formula	space group	method	result
C3 Ge1 Si3 Sn3	Cm	DFT (PBEsol)	average volume per atom 16.8 A^3/atom
Br6 In1 Rb1 Zn1	P312	DFT (PBEsol)	static dielectric constant 8.0